Computed values

sodium metaborate (NaBO<sub>2</sub>) [R-3c, no. 167] / DFT-r2SCAN / second-order elastic constant C<sub>11</sub> 116 GPa / second-order elastic constant C<sub>12</sub> 50.6 GPa / second-order elastic constant C<sub>13</sub> 33.6 GPa / second-order elastic constant C<sub>33</sub> 56.2 GPa / second-order elastic constant C<sub>44</sub> 16.0 GPa / second-order elastic constant C<sub>14</sub> -1.8 GPa
NiPd3Pt4 [C2/m] / DFT-r2SCAN / Drude plasma frequency 4.87 eV / rms electron group velocity at E<sub>F</sub> 3.24 ×10⁵ m/s / ρ<sub>0</sub> × λ 8.20 ×10⁻¹⁶ Ω m² / minimum plasma frequency 4.41 eV / ħω_p (max) 5.19 eV / ρλ along the most favorable axis 7.26 ×10⁻¹⁶ Ω m²